Simulation summary

beta-sodium diuranate | r²SCAN | effective mass of holes at 9° to the bc-plane normal: 2.6 mₑ | hole effective mass along b: 4.8 mₑ | hole effective mass at 9° from the c axis: 6.0 mₑ
Fr2NaCoH6 (P-3m1) | r²SCAN | elastic tensor component C11: 27.5 GPa | elastic tensor component C12: 10.5 GPa | elastic tensor component C13: -1.0 GPa | elastic tensor component C33: 48.1 GPa | elastic tensor component C44: 4.1 GPa | elastic tensor component C14: 0.1 GPa
Pt3Ni4Mo (I4/mmm) | r²SCAN | lightness (L*): 87 | CIELAB a*: -1 | b* (CIELAB color): 1 | CIELAB chroma C*: 1
Cs2RbBiCl6 (P21/c) | r2SCAN+rVV10 | principal component of the electric field gradient at the cesium site: -3.01 ×10²¹ V/m² | quadrupole asymmetry parameter for cesium: 0.42 | Cs quadrupolar coupling magnitude: 0.250 MHz | highest pure quadrupole resonance frequency of cesium: 0.053 MHz | principal component of the electric field gradient at the rubidium site: 1.43 ×10²¹ V/m² | quadrupole asymmetry parameter for rubidium: 0.47